First-principles data

PET-MAD-S 1.6 (machine-learned potential) predicts that half-Heusler PtTiGe in No. 216 has a V/N of 17.5 Å³ per atom.
vdW-DF2 gives Rb₂GeBr₂I₂ in No. 139 an electron band mass of 0.21 m₀.
DFT-LDA gives BaVI₄ (barium vanadium iodide) in No. 10 a magnetic moment per atom of 0.50 μB/atom.
SCAN+rVV10 gives LiSbF6 in Fm-3m (remark: doubtful) a hole conductivity effective mass (directional harmonic mean) of 2.886 m₀.